Computed values

the gas-phase reaction In(iPr)3 → In(iPr)2 + iPr
functional: a collision-limit estimate on CCSD(T)//PBE0-D3(BJ)
remark: not checked against measurements
log10 of an upper bound on the high-pressure rate constant in s⁻¹ (200 °C): -5.0
log10 of an upper bound on the high-pressure rate constant in s⁻¹ (300 °C): -0.7
log10 of an upper bound on the high-pressure rate constant in s⁻¹ (400 °C): 2.3

the gas-phase reaction SnCl4(NHMe2) → SnCl4 + HNMe2
functional: a collision-limit estimate on ωB97M(2)//PBE0-D3(BJ)
remark: not checked against measurements
log10 of an upper bound on the high-pressure rate constant in s⁻¹ (200 °C): 9.3
log10 of an upper bound on the high-pressure rate constant in s⁻¹ (300 °C): 10.8
log10 of an upper bound on the high-pressure rate constant in s⁻¹ (400 °C): 11.9

gas-phase reaction Ir(thd)(cod) → Ir(cod) + thd, cod: 1,5-cyclooctadiene, thd: 2,2,6,6-tetramethyl-3,5-heptanedionato
functional: a collision-limit estimate on ωB97M-V//PBE0-D3(BJ)
remark: not checked against measurements
log10 of an upper bound on the high-pressure rate constant in s⁻¹ (200 °C): -33.1
log10 of an upper bound on the high-pressure rate constant in s⁻¹ (300 °C): -23.3
log10 of an upper bound on the high-pressure rate constant in s⁻¹ (400 °C): -16.4

the gas-phase reaction BiMe2(NMe2) → BiMe2 + NMe2
functional: a collision-limit estimate on ωB97M(2)//PBE0-D3(BJ)
remark: not checked against measurements
log10 of an upper bound on the high-pressure rate constant in s⁻¹ (200 °C): -1.6
log10 of an upper bound on the high-pressure rate constant in s⁻¹ (300 °C): 2.0
log10 of an upper bound on the high-pressure rate constant in s⁻¹ (400 °C): 4.5

the gas-phase reaction TiI2 → TiI + I
functional: a collision-limit estimate on r2SCAN-D4//PBE0-D3(BJ)
remark: not checked against measurements
log10 of an upper bound on the high-pressure rate constant in s⁻¹ (200 °C): -21.2
log10 of an upper bound on the high-pressure rate constant in s⁻¹ (300 °C): -14.7
log10 of an upper bound on the high-pressure rate constant in s⁻¹ (400 °C): -10.1

gas-phase reaction PCl4 → PCl3 + Cl
functional: a collision-limit estimate on ωB97M(2)//PBE0-D3(BJ)
remark: not checked against measurements
log10 of an upper bound on the high-pressure rate constant in s⁻¹ (200 °C): 6.7
log10 of an upper bound on the high-pressure rate constant in s⁻¹ (300 °C): 8.3
log10 of an upper bound on the high-pressure rate constant in s⁻¹ (400 °C): 9.4

gas-phase reaction WO2I2 → WO2I + I
functional: a collision-limit estimate on CCSD(T)//PBE0-D3(BJ)
remark: not checked against measurements
log10 of an upper bound on the high-pressure rate constant in s⁻¹ (200 °C): -16.9
log10 of an upper bound on the high-pressure rate constant in s⁻¹ (300 °C): -11.0
log10 of an upper bound on the high-pressure rate constant in s⁻¹ (400 °C): -6.8

gas-phase reaction HfCl3(OMe) → HfCl2(OMe) + Cl
functional: a collision-limit estimate on CCSD(T)//PBE0-D3(BJ)
remark: not checked against measurements
log10 of an upper bound on the high-pressure rate constant in s⁻¹ (200 °C): -38.1
log10 of an upper bound on the high-pressure rate constant in s⁻¹ (300 °C): -28.3
log10 of an upper bound on the high-pressure rate constant in s⁻¹ (400 °C): -21.4

gas-phase reaction Ti(NH2)3(NMe2) → Ti(NH2)2(NMe2) + NH2
functional: a collision-limit estimate on ωB97M(2)//PBE0-D3(BJ)
remark: not checked against measurements
log10 of an upper bound on the high-pressure rate constant in s⁻¹ (200 °C): -22.2
log10 of an upper bound on the high-pressure rate constant in s⁻¹ (300 °C): -15.2
log10 of an upper bound on the high-pressure rate constant in s⁻¹ (400 °C): -10.3

gas-phase reaction GeH3(OMe) → GeH2(OMe) + H
functional: a collision-limit estimate on ωB97M-V//PBE0-D3(BJ)
remark: not checked against measurements
log10 of an upper bound on the high-pressure rate constant in s⁻¹ (200 °C): -20.8
log10 of an upper bound on the high-pressure rate constant in s⁻¹ (300 °C): -14.2
log10 of an upper bound on the high-pressure rate constant in s⁻¹ (400 °C): -9.5

gas-phase reaction SiMe2(NH2)2 → SiMe2(NH2) + NH2
functional: a collision-limit estimate on ωB97M-V//PBE0-D3(BJ)
remark: not checked against measurements
log10 of an upper bound on the high-pressure rate constant in s⁻¹ (200 °C): -32.6
log10 of an upper bound on the high-pressure rate constant in s⁻¹ (300 °C): -23.7
log10 of an upper bound on the high-pressure rate constant in s⁻¹ (400 °C): -17.5

gas-phase reaction Zr(NCO)(NMe2)3 → Zr(NMe2)3 + NCO
functional: a collision-limit estimate on ωB97M(2)//PBE0-D3(BJ)
remark: not checked against measurements
log10 of an upper bound on the high-pressure rate constant in s⁻¹ (200 °C): -40.2
log10 of an upper bound on the high-pressure rate constant in s⁻¹ (300 °C): -29.9
log10 of an upper bound on the high-pressure rate constant in s⁻¹ (400 °C): -22.7

gas-phase reaction [Al(SH)3]2 → 2 Al(SH)3
functional: a collision-limit estimate on CCSD(T)//PBE0-D3(BJ)
remark: not checked against measurements
log10 of an upper bound on the high-pressure rate constant in s⁻¹ (200 °C): 4.2
log10 of an upper bound on the high-pressure rate constant in s⁻¹ (300 °C): 6.8
log10 of an upper bound on the high-pressure rate constant in s⁻¹ (400 °C): 8.6

the gas-phase reaction GaF(OH)2 → GaF(OH) + OH
functional: a collision-limit estimate on ωB97M(2)//PBE0-D3(BJ)
remark: not checked against measurements
log10 of an upper bound on the high-pressure rate constant in s⁻¹ (200 °C): -28.3
log10 of an upper bound on the high-pressure rate constant in s⁻¹ (300 °C): -20.2
log10 of an upper bound on the high-pressure rate constant in s⁻¹ (400 °C): -14.5

gas-phase reaction TeMe(iBu) → TeMe + iBu
functional: a collision-limit estimate on ωB97M-V//PBE0-D3(BJ)
remark: not checked against measurements; spin-orbit coupling is treated only roughly
log10 of an upper bound on the high-pressure rate constant in s⁻¹ (200 °C): -4.3
log10 of an upper bound on the high-pressure rate constant in s⁻¹ (300 °C): -0.2
log10 of an upper bound on the high-pressure rate constant in s⁻¹ (400 °C): 2.7

gas-phase reaction Ni(CO)3(NH3) → Ni(CO)2(NH3) + CO
functional: a collision-limit estimate on CCSD(T)//PBE0-D3(BJ)
remark: not checked against measurements; the program warned about an electronic state
log10 of an upper bound on the high-pressure rate constant in s⁻¹ (200 °C): 5.2
log10 of an upper bound on the high-pressure rate constant in s⁻¹ (300 °C): 7.5
log10 of an upper bound on the high-pressure rate constant in s⁻¹ (400 °C): 9.1

gas-phase reaction Sn(iPrCp)2 → Sn(iPrCp) + iPrCp
functional: a collision-limit estimate on r2SCAN-D4//PBE0-D3(BJ)
remark: not checked against measurements
log10 of an upper bound on the high-pressure rate constant in s⁻¹ (200 °C): -6.1
log10 of an upper bound on the high-pressure rate constant in s⁻¹ (300 °C): -1.3
log10 of an upper bound on the high-pressure rate constant in s⁻¹ (400 °C): 2.1

gas-phase reaction Ir(C5Me5)(CO)2 → Ir(CO)2 + C5Me5
functional: a collision-limit estimate on PBE0-D3(BJ)
remark: not checked against measurements; spin-orbit coupling is treated only roughly
log10 of an upper bound on the high-pressure rate constant in s⁻¹ (200 °C): -22.2
log10 of an upper bound on the high-pressure rate constant in s⁻¹ (300 °C): -14.8
log10 of an upper bound on the high-pressure rate constant in s⁻¹ (400 °C): -9.7

gas-phase reaction AsH2(nPr) → AsH2 + nPr
functional: a collision-limit estimate on ωB97M(2)//PBE0-D3(BJ)
remark: not checked against measurements
log10 of an upper bound on the high-pressure rate constant in s⁻¹ (200 °C): -9.9
log10 of an upper bound on the high-pressure rate constant in s⁻¹ (300 °C): -4.8
log10 of an upper bound on the high-pressure rate constant in s⁻¹ (400 °C): -1.3

gas-phase reaction AuMe3(OH2) → AuMe3 + H2O
functional: a collision-limit estimate on r2SCAN-D4//PBE0-D3(BJ)
remark: not checked against measurements
log10 of an upper bound on the high-pressure rate constant in s⁻¹ (200 °C): 9.9
log10 of an upper bound on the high-pressure rate constant in s⁻¹ (300 °C): 11.1
log10 of an upper bound on the high-pressure rate constant in s⁻¹ (400 °C): 11.9

gas-phase reaction ZnMe(OSiMe3) → ZnMe + OSiMe3
functional: a collision-limit estimate on CCSD(T)//PBE0-D3(BJ)
remark: not checked against measurements
log10 of an upper bound on the high-pressure rate constant in s⁻¹ (200 °C): -34.4
log10 of an upper bound on the high-pressure rate constant in s⁻¹ (300 °C): -25.3
log10 of an upper bound on the high-pressure rate constant in s⁻¹ (400 °C): -18.8

gas-phase reaction TiCl3(NEt2) → TiCl2(NEt2) + Cl
functional: a collision-limit estimate on r2SCAN-D4//PBE0-D3(BJ)
remark: not checked against measurements
log10 of an upper bound on the high-pressure rate constant in s⁻¹ (200 °C): -30.3
log10 of an upper bound on the high-pressure rate constant in s⁻¹ (300 °C): -22.1
log10 of an upper bound on the high-pressure rate constant in s⁻¹ (400 °C): -16.3

the gas-phase reaction W(nPr)Cl5 → WCl5 + nPr
functional: a collision-limit estimate on PBE0-D3(BJ)
remark: not checked against measurements; spin-orbit coupling is treated only roughly
log10 of an upper bound on the high-pressure rate constant in s⁻¹ (200 °C): 10.1
log10 of an upper bound on the high-pressure rate constant in s⁻¹ (300 °C): 11.8
log10 of an upper bound on the high-pressure rate constant in s⁻¹ (400 °C): 13.0

the gas-phase reaction ZrCl3(acac) → ZrCl2(acac) + Cl, acac: acetylacetonato
functional: a collision-limit estimate on r2SCAN-D4//PBE0-D3(BJ)
remark: not checked against measurements
log10 of an upper bound on the high-pressure rate constant in s⁻¹ (200 °C): -27.6
log10 of an upper bound on the high-pressure rate constant in s⁻¹ (300 °C): -19.9
log10 of an upper bound on the high-pressure rate constant in s⁻¹ (400 °C): -14.5

the gas-phase reaction PbEt4 → PbEt3 + Et
functional: a collision-limit estimate on PBE0-D3(BJ)
remark: not checked against measurements
log10 of an upper bound on the high-pressure rate constant in s⁻¹ (200 °C): -3.2
log10 of an upper bound on the high-pressure rate constant in s⁻¹ (300 °C): 0.8
log10 of an upper bound on the high-pressure rate constant in s⁻¹ (400 °C): 3.6

gas-phase reaction GeCl3(NSi2H6) → GeCl3 + NSi2H6, NSi2H6: disilylamido
functional: a collision-limit estimate on ωB97M-V//PBE0-D3(BJ)
remark: not checked against measurements
log10 of an upper bound on the high-pressure rate constant in s⁻¹ (200 °C): -20.8
log10 of an upper bound on the high-pressure rate constant in s⁻¹ (300 °C): -13.7
log10 of an upper bound on the high-pressure rate constant in s⁻¹ (400 °C): -8.7

gas-phase reaction BCl2(NHMe) → BCl2 + NHMe
functional: a collision-limit estimate on ωB97M-V//PBE0-D3(BJ)
remark: not checked against measurements
log10 of an upper bound on the high-pressure rate constant in s⁻¹ (200 °C): -41.7
log10 of an upper bound on the high-pressure rate constant in s⁻¹ (300 °C): -31.0
log10 of an upper bound on the high-pressure rate constant in s⁻¹ (400 °C): -23.6

gas-phase reaction AlI2 → AlI + I
functional: a collision-limit estimate on ωB97M(2)//PBE0-D3(BJ)
remark: not checked against measurements
log10 of an upper bound on the high-pressure rate constant in s⁻¹ (200 °C): -1.7
log10 of an upper bound on the high-pressure rate constant in s⁻¹ (300 °C): 1.2
log10 of an upper bound on the high-pressure rate constant in s⁻¹ (400 °C): 3.3

gas-phase reaction GaMe2(hfac) → GaMe2 + hfac, hfac: hexafluoroacetylacetonato
functional: a collision-limit estimate on ωB97M-V//PBE0-D3(BJ)
remark: not checked against measurements
log10 of an upper bound on the high-pressure rate constant in s⁻¹ (200 °C): -31.4
log10 of an upper bound on the high-pressure rate constant in s⁻¹ (300 °C): -22.2
log10 of an upper bound on the high-pressure rate constant in s⁻¹ (400 °C): -15.8

gas-phase reaction SnMe3(tBu) → SnMe3 + tBu
functional: a collision-limit estimate on PBE0-D3(BJ)
remark: not checked against measurements
log10 of an upper bound on the high-pressure rate constant in s⁻¹ (200 °C): -5.7
log10 of an upper bound on the high-pressure rate constant in s⁻¹ (300 °C): -1.2
log10 of an upper bound on the high-pressure rate constant in s⁻¹ (400 °C): 2.0

gas-phase reaction TaCl2(NH2)3 → TaCl(NH2)3 + Cl
functional: a collision-limit estimate on PBE0-D3(BJ)
remark: not checked against measurements
log10 of an upper bound on the high-pressure rate constant in s⁻¹ (200 °C): -27.3
log10 of an upper bound on the high-pressure rate constant in s⁻¹ (300 °C): -19.5
log10 of an upper bound on the high-pressure rate constant in s⁻¹ (400 °C): -14.0

gas-phase reaction Sn(hfac)2 → Sn(hfac) + hfac, hfac: hexafluoroacetylacetonato
functional: a collision-limit estimate on ωB97M(2)//PBE0-D3(BJ)
remark: not checked against measurements
log10 of an upper bound on the high-pressure rate constant in s⁻¹ (200 °C): -21.2
log10 of an upper bound on the high-pressure rate constant in s⁻¹ (300 °C): -13.8
log10 of an upper bound on the high-pressure rate constant in s⁻¹ (400 °C): -8.6